tetragonal La2BiAs (P4/mmm)
functional: hybrid DFT (HSE06)
volume: 33 Å³ per atom

monoclinic Sr2NbN3 (C2/c)
functional: PET-MAD-S 1.6 (machine-learned potential)
volume: 18 Å³ per atom

Pb2Y2ZnW2O12 (R-3)
functional: DFT-PBEsol
density: 8.528 g/cm³
mean distance to the nearest neighbour: 2.028 Å
lattice constant a: 5.580 Å
lattice constant c: 26.38 Å
mean distance from the Y site to its 9 nearest neighbours: 2.464 Å

orthorhombic MnAu2Al (Pmmm)
functional: MACE-MPA-0 (machine-learned potential)
remark: doubtful: it relaxed to a cell whose proportions differ from the given one's by over 8%
shear modulus (Hill average): 31.25 GPa
Young's modulus (Hill average): 86.53 GPa
highest zone-centre vibration of the computed cell: 212.0 cm⁻¹
Poisson's ratio (Hill average): 0.385
longitudinal speed of sound in a polycrystal: 3.721 km/s
transverse speed of sound in a polycrystal: 1.611 km/s